DFT results

With transition-state theory on optB88-vdW//r²SCAN+rVV10, we obtain for the reaction O-H* + Hf(NMe2)4 → O-Hf(NMe2)3* + HNMe2 (Hf(NMe2)4 = tetrakis(dimethylamido)hafnium) at a full inhibitor layer of HCOOH (bound by HCOOH + OH* → CHO2* + H2O; 6.7 per nm²), less one molecule per cell, on a-HfO2 (6.7 OH/nm²) (supercell area 1.19 nm², p_gas = 10 Pa) (remark: not checked against measurements; a lower path may exist; an unconfirmed saddle; one patch of a glass that a learned potential made; other bonds change too; the inhibitors move aside, over an unknown barrier; with estimated vibrations) a log10 of the net rate per site in s⁻¹, ignoring competing reactions (150 °C) of 4.1, a log10 of the net rate per site in s⁻¹, ignoring competing reactions (250 °C) of 3.1 and a log10 of the net rate per site in s⁻¹, ignoring competing reactions (350 °C) of 1.6.